{"formula": "surface reaction SiCl3N(C(CH3)(NCH3))(CH3)(ads) → SiCl2N(C(CH3)(NCH3))(CH3)(ads) + Cl(ads) on δ-Ni2Si(100) (Ni termination, b < a < c setting)", "xc": "rev-vdW-DF2", "remark": "this method missed its lab check; a lower, chelated state may have been missed; DFT didn't follow the whole path", "activation energy from the adsorbed reactant [eV]": 0.31}
{"formula": "aqueous [NbOF(OH)2(H2O)2]", "case": "distorted octahedral, singlet", "xc": "B3LYP-D4/C-PCM with no outer waters", "highest harmonic vibrational frequency [cm⁻¹]": 3837}
{"formula": "the gas-phase reaction Rh(acac)(cod) → Rh(CH3)(cod) + CH3C(O)CHCO", "case": "acac: acetylacetonate, cod: 1,5-cyclooctadiene", "xc": "transition-state theory on ωB97M-V//PBE0-D3(BJ) with Lindemann falloff", "remark": "this method missed its lab check on main-group rates; the saddle lies below the separated products; a bond opens before this saddle, over an unknown barrier", "log10 of an upper bound on the rate constant in s⁻¹ at 300 °C, in 100 Pa of N2": -6.2}
{"formula": "gaseous ZnEt2(SMe2)", "case": "name: (dimethyl sulfide)diethylzinc", "xc": "ωB97X-D3(BJ)", "energy of zero-point vibrations [eV]": 5.644}
{"formula": "amorphous Ga-Zn oxide (Ga:Zn = 1:2)", "case": "Ga atom (bonded to 4 O at 1.81 to 1.92 Å), defect-free, quenched sample 2", "xc": "r2SCAN", "remark": "such values missed their lab check; a learned potential made the glass", "⁷¹Ga quadrupolar coupling constant C_Q [MHz]": 21.8, "EFG asymmetry parameter η": 0.19}
{"formula": "bare Ru(0001) surface", "case": "Al atom (bonded to O and 2 C, and to 3 Ru of the surface) of intact adsorbed AlMe2(OiPr), coverage 0.99 per nm²", "xc": "PBEsol ΔSCF on r2SCAN+rVV10 geometries", "remark": "its lab check passed, but had no case like this; its calibration, in a metal, may not carry over; at best metastable, as a reacted form is lower", "Al 2p3/2 core-electron binding energy (CEBE) from E_F on a scale anchored to one measured line [eV]": 72.77}
{"formula": "amorphous Ga-Zn mixed oxide with a molar Ga-to-Zn ratio of 2:1", "case": "Ga atom (bonded to 4 O at 1.82 to 1.87 Å), defect-free, quenched sample 2", "xc": "LAK on r2SCAN geometries", "remark": "such values missed their lab check; a learned potential made the glass", "⁷¹Ga quadrupolar coupling constant C_Q [MHz]": -16.6}
{"formula": "reaction of the OH⁻ anion with Si(GeH3)(OH)2–GeH3 (model compound for SiGe) that cleaves the Si–Ge linkage in water", "case": "3 further explicit waters, etchant at 1 mol/L, associative path", "xc": "ωB97M-V/SMD//B3LYP-D4", "remark": "this method missed its lab check", "electronic energy of the exit-channel complex relative to the separated-reactant asymptote [kJ mol⁻¹]": -170.2}
{"formula": "CHFCN⁺ + F + 2e⁻ channel in electron ionization of gaseous CHF2CN", "case": "parent molecule: difluoroacetonitrile", "xc": "ωB97M-V//ωB97X-D3(BJ)", "reaction threshold energy from thermochemistry at 0 K [eV]": 14.34}
{"formula": "(O2)_i in low-density a-InGaZnO4 (ρ = 4.75 g cm⁻³)", "case": "at a site beside a void where it rests at charge 0 as a triplet O2 molecule, with O bonded to no metal, and O bonded to no metal", "xc": "r2SCAN", "remark": "a learned potential made the glass; not checked against measurements, and a related check on crystals missed; one site in one model; in a larger cell the conduction band may take its electrons; includes a lasting rearrangement of the glass", "effective correlation energy U_eff [eV]": 0.75}
{"formula": "the reaction SiHN(CH3)2* → N(CH3)2* + SiH* on Si/Ti-terminated C54-TiSi2(131) (axes a < b < c)", "xc": "harmonic transition-state theory on optB88-vdW//rev-vdW-DF2", "remark": "the same calculation in rev-vdW-DF2 missed its lab check on barriers", "base-10 logarithm of the forward reaction rate constant in s⁻¹ at 200 °C": 11.0, "base-10 logarithm of the forward reaction rate constant in s⁻¹ at 300 °C": 11.4, "base-10 logarithm of the forward reaction rate constant in s⁻¹ at 400 °C": 11.7, "log10 of the reverse reaction rate per site in s⁻¹ at unit coverages and 300 °C": 9.8}
{"formula": "Si2CN4", "sg": "Aea2", "case": "Mg atom occupying a Si lattice site", "xc": "HSE06", "remark": "this charge state isn't settled", "nearest-neighbour distance d_NN of Mg (neighbour: N), charge -1 [Å]": 1.94, "displacement of Mg from the lattice site in charge state -1 [Å]": 0.36, "nearest-neighbour distance d_NN of Mg (neighbour: N), charge -2 [Å]": 1.97, "displacement of Mg from the lattice site in charge state -2 [Å]": 0.27}
{"formula": "reaction of WF6 with H2O2 to form W(OOH)F5 and HF in the gas phase", "xc": "r2SCAN-D4//ωB97X-D3(BJ)", "remark": "the same calculation in ωB97M-V missed its lab check on transition metals' reaction enthalpies", "molar reaction enthalpy Δ_rH at T = 298 K [kJ mol⁻¹]": 15.9}
{"formula": "amorphous In-Zn oxide (In:Zn = 1:3)", "case": "O atom (bonded to 1 In and 2 Zn; 3.24 Å from the defect) at an O vacancy holding one H (charge -1; as H on metal; the missing O was bonded to 1 In and 3 Zn; nearest metals Zn at 2.0 Å, Zn at 2.1 Å, Zn at 2.4 Å, In at 2.5 Å and Zn at 3.1 Å)", "xc": "r2SCAN", "remark": "such values missed their lab check; a learned potential made the glass; it may ionize in a larger cell; metals trap two of the electrons, and in HSE06 such forms are almost never as stable as charge +1; includes a lasting rearrangement of the glass", "NQCC C_Q for ¹⁷O [MHz]": 4.26, "EFG asymmetry parameter η": 0.56}
{"formula": "isolated slab with 8 metal-atom layers built from bulk P21/c Hf0.5Zr0.5O2 in the (110) orientation", "case": "Hf and Zr in alternate planes, with 4 H2O taken up on each face per 38 Å² cell", "xc": "r2SCAN+rVV10", "remark": "not checked against measurements; some molecules are loosely bound and turn easily; sensitive to the arrangement of H; the k-mesh can miss a band edge", "electron affinity from the bulk band edge for the surface with the higher vacuum level [eV]": 2.46, "electron affinity χ of the lower-E_vac face, referenced to the bulk conduction band minimum [eV]": 2.35}
{"formula": "AlN (aluminum nitride)", "case": "native N interstitial next to a native N interstitial, in its lowest form at each charge", "xc": "DD-r2SCAN", "remark": "not checked against measurements", "(1+/0) level relative to the valence band maximum [eV]": 3.18, "shift per unit pressure of the (+1/0) defect level measured from the valence band edge, E_T − E_V [meV/GPa]": -3, "rate of change with pressure of E_C − E_T for the (+1/0) level [meV/GPa]": 46}